DFT results

* zinc-blende GaP [F-43m], As on P's site, neutral, 1e20 defects/cm³: PBEsol (partly with r2SCAN force constants) + T-matrix and Boltzmann transport (remark: the same calculation in r2SCAN missed its lab check) phonon thermal conductivity at 200 K 90.5 W m-1 K-1, phonon thermal conductivity at 400 K 45.1 W m-1 K-1, phonon thermal conductivity at 600 K 29.5 W m-1 K-1
* baddeleyite-type hafnium oxide, substitutional Cu impurity at the Hf site, spin magnetic moments of 1 and 2 μB in charge states 0 and -1, respectively, metastable in charge state 0: DD-r2SCAN (remark: the same atoms are lower as another defect; may be a broken-symmetry spin state; the spin is unsure) (0/−1) charge transition level above the VBM 1.13 eV, (0/−1) charge transition level below the CBM 5.45 eV
* Ti (titanium) [P63/mmc], under [0001] uniaxial tensile stress: r²SCAN (remark: in r2SCAN the structure is unstable, or nearly so, even before it's strained; sensitive to the electronic smearing) tensile stress (true) at 30% extension 23.0 GPa, tensile stress (true) at 32.5% extension 23.9 GPa, tensile stress (true) at 35% extension 24.6 GPa, tensile stress (true) at 37.5% extension 25.1 GPa, tensile stress (true) at 40% extension 25.4 GPa, tensile stress (true) at 42.5% extension 25.5 GPa
* O vacancy holding one H in amorphous In-Ga oxide (In:Ga = 1:2), q = +1, d(H–Ga) = 1.64 Å, d(H–In) = 1.96 Å, d_min(H···O) = 2.54 Å: r²SCAN (remark: a learned potential made the glass; this method's wavenumbers just missed their lab check) maximum harmonic vibrational wavenumber of H 1795 1/cm, Bader charge of H -0.47 e